{"formula": "HgTaF₇", "sg": "Cmcm, no. 63", "xc": "HSE06", "theoretical lowest direct bandgap [eV]": 5.55}